First-principles data

When the reaction OH* + benzotriazole → C6H4N3* + H2O on amorphous HfO2 with 6.7 OH per nm² (1.19 nm² cell, gas at 10 Pa) is calculated with transition-state theory on r2SCAN+rVV10 (remark: this method missed its lab check on sticking probabilities; a lower path may exist; one patch of a glass that a learned potential made; other bonds change too; the product can fall back, so it assumes a further step that takes 1 s), the log10 of the net rate per site in s⁻¹, ignoring competing reactions (150 °C) is -3.4, the log10 of the net rate per site in s⁻¹, ignoring competing reactions (250 °C) is -2.8, the log10 of the net rate per site in s⁻¹, ignoring competing reactions (350 °C) is -2.3 and the log10 of the net rate per site in s⁻¹, ignoring competing reactions (450 °C) is -1.6.
We ran LAK on r2SCAN geometries on an In atom (bonded to 6 O and 1 H; to 6 O without the defect; 2.05 Å from the defect) at an O vacancy holding one H (charge +1; as H on metal; the missing O was bonded to 4 In; nearest metals In at 2.1 Å, In at 2.2 Å, In at 2.3 Å, In at 2.6 Å and In at 3.5 Å) in amorphous oxide with a metal composition of In:Ga:Zn = 10:1:1 (remark: such values missed their lab check, which had only other elements; a learned potential made the glass) and found that its quadrupole coupling C_Q of ¹¹⁵In is -218 MHz.
We ran ωB97M-V//ωB97X-D3(BJ) on gaseous InH2 (name: indium dihydride) and found that its change in the cation's energy on relaxing from the neutral's geometry is -1.03 eV and its change in the anion's energy on relaxing from the neutral's geometry is -0.41 eV.
We ran RPBE//r2SCAN+rVV10 on the reaction Ru(tmm)(CO)3 → C7H5O3Ru* + H* (by C-H scission; Ru(tmm)(CO)3 = tricarbonyl(trimethylenemethane)ruthenium) on clean molybdenum (110) surface (1.12 nm² supercell) (remark: r2SCAN+rVV10 missed its lab check on barriers; the adsorbed molecule has a nearly broken bond) and found that its activation barrier (from the adsorbed state) is 0.56 eV.
We ran DFT (r2SCAN) on a Si dangling bond (backed by two Si and one O) near the interface of SiO2 on Si0.75Ge0.25(001) strained to Si (0.7 Å into the Si0.75Ge0.25 from interface 2, total charge +1, reaction: Si-H → bare Si + H in a nearby bond) (remark: one path at one site in one model; only H's modes are counted; the same calculation in HSE06 missed its lab check) and found that its zero-point correction to the forward barrier (with hydrogen) is -0.075 eV, its zero-point correction to the forward barrier (with deuterium) is -0.053 eV, its zero-point correction to the reverse barrier (with hydrogen) is -0.046 eV, its zero-point correction to the reverse barrier (with deuterium) is -0.032 eV, its zero-point correction to the reaction energy (with hydrogen) is -0.029 eV and its zero-point correction to the reaction energy (with deuterium) is -0.021 eV.
When the gas-phase dissociative ionization e⁻ + TiF4(C2H4) → TiF4 + C2H4⁺ + 2 e⁻ is calculated with PBE0-D3(BJ)//ωB97X-D3(BJ) (remark: not checked against measurements), the thermochemical threshold energy at 0 K is 10.35 eV.
We ran DFT (LDA) on the perovskite phase of SrTiO3 (biaxially strained (111) film, ε = -3%, space group C2/m, pseudo-cubic frame with a ≤ b ≤ c) (remark: the same calculation in PBEsol on the r2SCAN+rVV10 structure missed its lab check) and found that its optical permittivity along a is 6.27, its optical permittivity along b is 6.39 and its optical permittivity along c is 6.39.
We ran r2SCAN+rVV10 on RuCp2 adsorbed on bare TiN(111), ending in Ti (intact molecule, surface coverage 1.08 nm^-2) (remark: this method missed its lab check; partly dissociated, with a bond stretched by over 18%; may include a change of the slab's magnetic state; the slab's magnetism is unchecked; the slab's magnetism is probably much exaggerated; at best metastable, as a reacted form is lower in r2SCAN+rVV10) and found that its adsorption energy (negative if bound) is -4.32 eV.
When gaseous Si(OH)2(OEt)2 (name: diethoxydihydroxysilane) is calculated with ωB97M-V//ωB97X-D3(BJ) (remark: not checked against measurements), the vertical ionization energy is 10.41 eV and the adiabatic ionization energy is 9.51 eV.
When the reaction O-H* + MoCl5 → O-MoCl4* + HCl at a full inhibitor layer of butylsilane (bound by SiH3(nBu) + H* → SiC4H11* + H2; 2.7 per nm²) on amorphous Al2O3 with 7.2×10¹⁴ OH/cm² (1.11 nm² supercell) is calculated with r2SCAN+rVV10 (remark: an unconfirmed saddle; one patch of a glass that a learned potential made; the slab has a lower form), the Bader charge of the reacting O atom at the transition state is -1.36 e, the Bader charge of the reacting H atom at the transition state is 0.49 e, the Bader charge of the reacting Mo atom at the transition state is 2.17 e and the Bader charge of the reacting Cl atom at the transition state is -0.48 e.
We ran RPBE at r2SCAN's lattice on interstitial O next to interstitial O in α-quartz SiO2 (space group P3221) (charge +1, C1 but nearly C2 symmetry, local vibrational mode: the only one, mainly a stretch of O-O) (remark: its lab check passed, but had no case like this) and found that its harmonic wavenumber is 1633 cm-1.
We ran r2SCAN ΔSCF on an O atom (of a hydroxyl; neighbours Ga at 1.92 Å (which has 4 O), Zn at 2.17 Å (4 O), In at 2.19 Å (6 O); H at 0.989 Å; 0.99 Å from the defect) at interstitial H (charge +1; as a hydroxyl; nearest metals Ga at 2.4 Å, Zn at 2.6 Å, Ga at 2.6 Å, In at 2.7 Å and In at 2.7 Å) in amorphous InGaZnO4 (cooled at 270 K/ps) (remark: a learned potential made the glass; without the cell's charged background, about 0.2 eV higher per unit of positive charge) and found that its core-level O 1s binding-energy shift (relative to its element's mean in the defect-free film) is 1.77 eV.
When MoO2Cl2 on 4H-polytype SiC(0001) whose top Si atoms each carry one H (intact molecule, surface coverage 1.02 nm^-2) is calculated with rev-vdW-DF2//r2SCAN+rVV10 (remark: not checked against measurements), the adsorption energy (negative if bound) is -0.28 eV.
When the reaction Cu(dmap)2* → Cu(CH3N(CH3)CH2CH(CH2)O)(dmap)* + H* on Al-terminated θ-CuAl2(001) precovered with 1.1 dmap per nm² (1.83 nm² cell, dmap: 1-dimethylamino-2-propoxide) is calculated with optB88-vdW//rev-vdW-DF2 (remark: the same calculation in rev-vdW-DF2 missed its lab check on clean surfaces' barriers; the surface itself rearranges), the activation barrier from the adsorbed reactant is 1.80 eV and the energy of the transition state relative to the gas-phase reactant is -2.87 eV.
When the initial uptake of MoCl5 after the inhibitor pyridine (100 Pa; a layer with a one-molecule gap in each cell wherever it stays) on bare (100) face of TiN vs. amorphous SiO2 with 4.1 OH per nm² (gas-phase precursor at a pressure of 10 Pa) is calculated with transition-state theory on r2SCAN+rVV10 (no better than guessing on published processes) (remark: this method missed its lab check on sticking probabilities; first steps on ideal surfaces, not a film's selectivity; one patch of a glass that a learned potential made; the slab has a lower form; this approach missed its lab check on selectivity; uptake on SiO2 may be too low; uptake on TiN(100) may be too high), the log10 of the uptake rate on TiN(100) over that on SiO2 (250 °C) is 1.0, the log10 of the uptake rate on TiN(100) over that on SiO2 (400 °C) is 1.8 and the log10 of the uptake rate on TiN(100) over that on SiO2 (550 °C) is 2.2.
When the gas-phase dissociative electron attachment e⁻ + GaH2(OtBu) → GaH(OtBu)⁻ + H is calculated with ωB97M-V//ωB97X-D3(BJ) (remark: not checked against measurements), the thermochemical threshold energy at 0 K is 1.77 eV.